According to HSE06 hybrid DFT, triclinic LaBN2(1-10) surface (space group P-1) (top layer a half layer of N, then B, from the bulk band edges) has an electron affinity (EA) of 1.62 eV.
At the HSE06 hybrid DFT level, an oxygen-for-arsenic substitution paired with a silicon-for-aluminum substitution in zinc blende AlAs (space group F-43m) shows a binding energy E_b (positive = bound) for Fermi energy at the valence band edge of -0.73 eV, a binding energy E_b (positive = bound) for Fermi energy at mid-gap of 0.37 eV, a binding energy E_b (positive = bound) for Fermi energy at the conduction band edge of 1.14 eV and a binding energy E_b (positive = bound) for neutral pair from neutral constituents of 1.79 eV.